Calculated properties

Compound; Case; Method; Result
gaseous Ag(allyl); name: (allyl)silver; ωB97X-D3(BJ); "min. Ag-C distance (centre to ligand) 2.113 angstrom; longest center-to-ligand Ag–C distance 3.874 angstrom"
gaseous Ag(MeCp); name: (methylcyclopentadienyl)silver; ωB97X-D3(BJ); "min. Ag-C distance (centre to ligand) 2.166 angstrom; longest center-to-ligand Ag–C distance 3.342 angstrom"
gaseous AgCp⁺; doublet, cation of: (cyclopentadienyl)silver; ωB97X-D3(BJ); "min. Ag-C distance (centre to ligand) 2.341 angstrom; longest center-to-ligand Ag–C distance 3.443 angstrom"
gaseous Ag(MeCp)⁺; doublet, rearranged, cation of: (methylcyclopentadienyl)silver; ωB97X-D3(BJ); shortest d(Ag–C) 2.238 angstrom